Simulation summary

Calculations on hexagonal CdK6O4 [P6_3mc, hexagonal] with r²SCAN+rVV10 yield a density ρ of 3.24 g/cm³, a decomposition energy ΔEd (compound minus competing phases) of -35 meV/atom and a cohesive energy (E_coh) of 2.97 eV/atom.

With r2SCAN, we obtain for AcS [Fm-3m] a density ρ of 7.59 g/cm³, a decomposition energy ΔEd (compound minus competing phases) of -96 meV/atom, a cohesive energy (E_coh) of 5.54 eV/atom and an electronic DOS g(EF) of 0.53 per eV per atom.

With r²SCANh, we obtain for Sr16Ge15NbO48 [Fm-3m] a density ρ of 6.26 g/cm³ and a decomposition energy ΔEd (compound minus competing phases) of 79 meV/atom.

Calculations on double perovskite Ti2MnCaO6 [P4_2mc, tetragonal] with r²SCAN+U yield a density ρ of 4.41 g/cm³ and a decomposition energy ΔEd (compound minus competing phases) of 14 meV/atom.

As measured, MgO (Fm-3m) has a cohesive energy of 1000 kJ/mol, or 5.182 eV per atom (enthalpy of atomization). As measured, MgO (periclase, cubic, Fm-3m) has a density of 3.6 g/cm³. Calculations on rocksalt magnesium oxide (spin-unpolarized) with r2SCAN yield a density ρ of 3.60 g/cm³ and a cohesive energy (E_coh) of 5.25 eV/atom.

Calculations on rhombohedral ordered DySe0.5S0.5 [R3m, rhombohedral] with r2SCAN yield a density ρ of 8.08 g/cm³, a decomposition energy ΔEd (compound minus competing phases) of -7 meV/atom and an electronic DOS g(EF) of 0.13 per eV per atom.

Calculations on triclinic Cu8Ag16P8PoS31 [P1, triclinic] with r2SCAN yield a density ρ of 4.74 g/cm³, a decomposition energy ΔEd (compound minus competing phases) of 21 meV/atom and a cohesive energy (E_coh) of 3.37 eV/atom.

With HSE06, we obtain for orthorhombic Y2SiTe [Cmcm, orthorhombic] a density ρ of 5.50 g/cm³ and a decomposition energy ΔEd (compound minus competing phases) of 82 meV/atom.

With r²SCAN+rVV10, we obtain for tetragonal AgLaLiTe4 [P4/nmm, tetragonal] a density ρ of 6.36 g/cm³, a decomposition energy ΔEd (compound minus competing phases) of 38 meV/atom, a cohesive energy (E_coh) of 3.67 eV/atom and an electronic DOS g(EF) of 0.24 per eV per atom.

Calculations on V36Rh17IrC18 [P-6m2] with r2SCAN yield a density ρ of 8.10 g/cm³, a decomposition energy ΔEd (compound minus competing phases) of 14 meV/atom, a cohesive energy (E_coh) of 6.18 eV/atom and an electronic DOS g(EF) of 0.75 per eV per atom.

With r²SCANh, we obtain for orthorhombic PdSr15Ge16O48 [Imm2, orthorhombic] a density ρ of 6.39 g/cm³ and a decomposition energy ΔEd (compound minus competing phases) of 111 meV/atom.

With r2SCAN, we obtain for cubic HgGd2S4 [Fd-3m, cubic] a density ρ of 5.82 g/cm³, a decomposition energy ΔEd (compound minus competing phases) of 37 meV/atom and a cohesive energy (E_coh) of 4.61 eV/atom.

With r2SCAN, we obtain for pseudobrookite TiGa2O5 a density ρ of 5.00 g/cm³, a decomposition energy ΔEd (compound minus competing phases) of 43 meV/atom and a cohesive energy (E_coh) of 5.58 eV/atom.

Experiment gives MoCaO3 (Pnma) a density of 5.171 g/cm³ (perovskite type, X-ray cell volume). With r2SCAN, we obtain for orthorhombic MoCaO3 [Pnma, orthorhombic] a density ρ of 5.16 g/cm³, a cohesive energy (E_coh) of 5.86 eV/atom and an electronic DOS g(EF) of 0.251 per eV per atom.

Experiment gives AlHf3C2 (P63/mmc) a density of 10.65 g/cm³ (theoretical density from lattice parameters). Calculations on AlHf3C2 MAX phase with r2SCAN yield a density ρ of 10.65 g/cm³, a decomposition energy ΔEd (compound minus competing phases) of -1 meV/atom, a cohesive energy (E_coh) of 7.22 eV/atom and an electronic DOS g(EF) of 0.22 per eV per atom.

Calculations on orthorhombic ZnRhY [Pnma, orthorhombic] with r2SCAN yield a density ρ of 7.62 g/cm³, a decomposition energy ΔEd (compound minus competing phases) of -22 meV/atom, a cohesive energy (E_coh) of 4.43 eV/atom and an electronic DOS g(EF) of 0.48 per eV per atom.